Computed values

Task: estimate the DFT (LDA) result for an arsenic dopant on an antimony site (AsSb) (site 1 of 2) in Ca₈Sb₅Te (I4̄) (1 out of 10) (remark: doubtful: it includes the strain energy of another functional's geometry).
Answer: ΔE_sub -0.2 eV

Task: estimate the DFT (LDA) result for InGa₅AlSb₇ (P1) (mid pair) (remark: doubtful: it includes the strain energy of another functional's geometry).
Answer: energy of the pair relative to the two isolated defects -0.045 eV

Task: estimate the MS-B86bl result for a chromium dopant on a lead site (CrPb) in scrutinyite (PbO₂) (1 out of 8) (remark: doubtful: it includes the strain energy of another functional's geometry).
Answer: ΔE_sub -2.5 eV

Task: estimate the HSEsol result for Ta₂Ru₅Rh (Amm2).
Answer: volume 14 Å^3/atom